Calculated properties

| compound | system | theory | remark | result |
|---|---|---|---|---|
| wurtzite AlN alloyed with Mg and Ti at 16.7% and 16.7% of the cation sites, respectively | (0001) monodomain film, in-plane biaxial strain +3%, a single quasi-random Al32Mg8Ti8N48 configuration | PBEsol | not checked against measurements | piezoelectric constant e31 -0.53 C/m²; piezoelectric constant e15 -0.08 C/m²; piezoelectric constant e31,f of a clamped film -3.70 C/m² |
| HfO2:Ce (9.38 cat%) in the monoclinic P21/c phase | zero external stress, random alloy modelled by one Hf29Ce3O64 SQS | LDA | - | shortest edge of the pseudocubic cell 5.098 Å; middle edge of the pseudocubic cell 5.172 Å; longest edge of the pseudocubic cell 5.252 Å |
| gas-phase dissociative ionization e⁻ + AlMe2(NH3) → AlMe2⁺ + NH3 + 2 e⁻ | - | CCSD(T)//ωB97X-D3(BJ) | not checked against measurements | thermochemical threshold energy at 0 K 7.04 eV |
| indium zinc oxide (amorphous, 1 In per 3 Zn) | O atom (bonded to 4 Zn at 1.91 to 2.05 Å), pristine structure from quench run 4 | LAK on r2SCAN geometries | such values missed their lab check; a learned potential made the glass; the sign means little, as η is near 1 | quadrupole coupling C_Q of ¹⁷O 2.56 MHz |
| surface reaction Al(CH3)3Br(ads) + TiBr3(ads) → Al(CH3)2Br(ads) + Ti(CH3)Br3(ads) on Al-terminated Al3Ti(110) | - | harmonic transition-state theory on optB88-vdW//rev-vdW-DF2 | the same calculation in rev-vdW-DF2 missed its lab check on barriers; the program warned about an electronic state; close to its periodic image, so may depend on the cell's size; the saddle is only one stage's, and another may be higher; DFT didn't follow the whole path | log10 of the forward rate constant in s⁻¹ (200 °C, per site at unit coverages) 10.0; log10 of the forward rate constant in s⁻¹ (300 °C, per site at unit coverages) 10.3; log10 of the forward rate constant in s⁻¹ (400 °C, per site at unit coverages) 10.5 |
| CH3CH(CH3)C(CH3)CH3/Ru(10-15) | - | rev-vdW-DF2 | - | shortest bond from adsorbate C to surface Ru 2.15 Å; shortest bond from adsorbate H to surface Ru 1.80 Å; longest C-C bond length within the adsorbate 1.53 Å; C-H bond length within the adsorbate 1.24 Å |
| thermal ALD of iridium from (1,3-butadiene)(cyclopentadienyl)iridium and H2O on Ir(211) | doses: 10 Pa for 2 s then 100 Pa for 10 s, with 5 s purges | a mean-field microkinetic model on rev-vdW-DF2 (worse than guessing on published processes) | this model missed its lab check; every site acts as a step edge in the model; the precursor already loosens a ligand as it lands; the model has no sink for the precursor's carbon, so any that stays limits growth; no sign that the precursor is stable; rests on which adsorbates are assumed to crowd each other; the precursor may go on decomposing, so the real window may end far lower; the film may be impure | highest temperature of the ALD window (scanned from 50 to 400 °C) 400 °C |
| NiSi2 | A step (close-packed, with a square microfacet) on the (111) surface, structure: fluorite (C1), reconstruction: none, terrace termination: full Si-Ni-Si layer, step height: one layer, vicinal surface: (112), terrace width: 8.8 Å, edge termination: third lowest in PBEsol energy at mid-range μ, least coordinated atom: Ni (CN 4), Si deficiency relative to bulk and terraces: 1 per period | r2SCAN+rVV10 on rescaled PBEsol geometries | rough, as it depends on the slab's thickness; such dipoles came out smaller than the few measured ones | step dipole moment per period (positive if it lowers the work function) 0.078 D |
| wurtzite AlN:Hf with 12.5% cation-site substitution and 4.17% of cation sites vacant for charge compensation | σ = 0, Al40Hf6N48 SQS (one configuration), homogeneous P reversal, wurtzite → h-BN-like → inverted wurtzite | LDA | the same calculation in r2SCAN+rVV10 missed its lab check; real films switch at far lower fields | intrinsic coercive field from the path's steepest slope (forward) 16.0 MV/cm; intrinsic coercive field from the path's steepest slope (backward) 15.9 MV/cm |
| Ta(NMe2)5 adsorbed on bare Si(100), with buckled dimers (p(2×2)) | coverage 0.85 per nm², reacted: split into TaC6H18N3 (on Si) and 2 × C2H6N (on Si), 2 Ta-N bonds opened | RPBE-D3//r2SCAN+rVV10 | the same calculation in r2SCAN+rVV10 missed its lab check; other products may be lower | reactive adsorption energy from the gas (negative if exothermic) -3.06 eV |
| perovskite SrSnO3 | stress-free, space group Pnma, pseudocubic axes a ≤ b ≤ c, single domain at 0 K and fixed strain | PBEsol | - | lowest principal static permittivity 15.8; middle principal static permittivity 17.5; highest principal static permittivity 18.0 |
| amorphous InGaZnO4 generated with a cooling rate of 270 K/ps | O atom (bonded to 1 In and 2 Ga at 1.82 to 2.09 Å), pristine structure from quench run 1 | r2SCAN | such values missed their lab check; a learned potential made the glass | quadrupole coupling C_Q of ¹⁷O 4.77 MHz; field-gradient asymmetry η 0.21 |
| P-doped m-Hf0.5Zr0.5O2 (space group P21/c), 12.5% P and 3.12% charge-compensating vacancies on the cation sites | zero external stress, random alloy modelled by one Zr14Hf13P4O64 SQS | PBEsol | not checked against measurements | calculated band gap (counting any defect levels) 3.46 eV |
| V_C near the interface of 4H-SiC with SiO2 on both polar c-plane faces | Si-coordinated site (CN = 4) in 4H-SiC, d = 1.3 Å from interface 1, (0001) Si face in contact with SiO2 | TASK | one site in one model; includes a wider rearrangement of the stack; the same calculation in HSE06 missed its lab check | transition level above valence band of 4H-SiC (0/-2) 2.41 eV |
| gas-phase oxidative addition of H2O to RhCl(CO)2 to form RhH(OH)Cl(CO)2 | - | r2SCAN-D4//ωB97X-D3(BJ) | the same calculation in ωB97M-V missed its lab check on activation energies | activation enthalpy at 298 K (from separated reactants, singlet path) 41.4 kJ/mol |
| reaction Rh(EtCp)(CO)2(g) + 41/2 H2O2(g) → Rh(s) + 9 CO2(g) + 25 H2O(g) | - | rev-vdW-DF2 | this method missed its lab check, putting depositions too far uphill | electronic reaction energy -63.92 eV; reaction free energy with each gas at 1 bar (200 °C) -72.16 eV; reaction free energy with each gas at 1 bar (300 °C) -73.79 eV; reaction free energy with each gas at 1 bar (400 °C) -75.38 eV |